{"compound": "V_In near the HfO2/In-terminated InAs(001) interface", "system": "3.5 Å into the InAs from interface 2, the lower cation-terminated (001) face of InAs against HfO2, at a site bonded to 4 As", "method": "TASK", "remark": "one site in one model; one charge is only metastable; the defect moves or rebonds away from this site; the same calculation in HSE06 missed its lab check", "ε(+1/0) − E_VBM, InAs [eV]": 1.07}